According to r2SCAN+rVV10 on r2SCAN geometries, cleavage on the (100) plane of NiSi (Pnma) (MnP-type structure, axes b < a < c, cut between atomic planes 0.73 Å apart, with Si outermost on both sides) (remark: not checked against measurements) has an unrelaxed cleavage energy (total for both faces) of 5.46 J/m2 and a rigid-block cohesive strength estimated at the separation of maximum traction in r2SCAN of 36.5 GPa.

According to PBEsol on rescaled r2SCAN geometries, (001) cleavage of SiO2 (P4_12_12) (α-cristobalite structure, cut between atomic planes 0.79 Å apart, with O outermost on both sides) (remark: not checked against measurements) has an unrelaxed cleavage energy (total for both faces) of 5.65 J/m2 and a rigid-block cohesive strength estimated at the separation of maximum traction in r2SCAN of 45.2 GPa.

At the r²SCAN level, (0001) cleavage of Si (P6_3/mmc) (lonsdaleite-type (2H) structure, cleaved between planes 2.37 Å apart) (remark: not checked against measurements) shows an unrelaxed cleavage energy (total for both faces) of 3.27 J/m2, an ideal cleavage strength (rigid separation) of 22.9 GPa, an opening displacement at peak traction of 0.6 Å and a rigid W_sep per broken bond of 2.59 eV.